Computed values

PBEsol run on rhombohedral Cu3Zr8N12 [R-3m, no. 166] finished: total magnetic moment per atom = 0.00 μB/atom
r²SCAN run on Nb4N5 [P-3m1] finished: total magnetic moment per atom = 0.00 μB/atom
LDA run on tetragonal Th2Pd2Sn [P4/mbm, no. 127] finished: total magnetic moment per atom = 0.00 μB/atom
r²SCAN run on cubic Sr6ThO8 [Fm-3m, no. 225] finished: total magnetic moment per atom = 0.00 μB/atom
HSE06 run on rhombohedral Ge6Si65Sb4 [R3, no. 146] finished: total magnetic moment per atom = 0.00 μB/atom
r²SCAN run on tetragonal CuHg2GaS4 [I-4, no. 82] finished: total magnetic moment per atom = 0.00 μB/atom
r2SCAN+rVV10 run on BiSe [Cmcm] finished: total magnetic moment per atom = 0.00 μB/atom
r²SCAN run on Zn2PtO4 [P4122] finished: total magnetic moment per atom = 0.00 μB/atom